Calculated properties

GaInSSe (Cm, No. 8) was studied in r²SCAN+D4 (remark: doubtful: it includes the strain energy of another functional's geometry), where its formation energy equals -0.7 eV per atom.
Within DFT-LDA, Ca<sub>2</sub>O<sub>6</sub>PdPt (P312, No. 149) is found to have a formation energy of -1.9 eV per atom.